Calculated properties

1. monoclinic In3Al2Ga2P2As5 (Cm): hybrid DFT (HSE06) calculated smallest direct gap 1.468 eV
2. Sn3Ge2SiN8 (R3m): DFT (PBEsol) calculated smallest direct gap 0.698 eV
3. hexagonal WMo2S6 (P-6m2): DFT (LDA) calculated smallest direct gap 1.497 eV
4. cubic ordered CdTe0.75Se0.25 (P-43m), +1.6% equibiaxial strain in (001): B3LYP calculated smallest direct gap 1.554 eV
5. rhombohedral B5AlN4As2 (R3): r2SCAN0 calculated smallest direct gap 3.860 eV, median ħω of optical transitions 8.921 eV
6. monoclinic In2Al2BP5 (Cm), -1.2% equibiaxial strain in (010): GW (G0W0 from r2SCAN) calculated smallest direct gap 1.546 eV
7. trigonal La2STeH2 (P-3m1), uniaxial ε_[1-100] = +3%, ε⊥ = 0: DD-RSH-CAM calculated smallest direct gap 2.581 eV
8. BaCaScNbO6 (R3): hybrid DFT (HSE06) calculated smallest direct gap 4.861 eV, mh* (harmonic average over directions) 3.015 m₀